Formula, Case, Method, Remark, Segregation energy from a substitutional site in bulk Cu (negative if bound) [eV]
cobalt at the Σ9 (114)[11̄0] symmetric tilt grain boundary in fcc copper, "on a Cu site at a distance of 0.6 Å from the grain boundary plane, 1 solute atom per 1.08 nm² of boundary", r2SCAN, this method missed its lab check, 0.07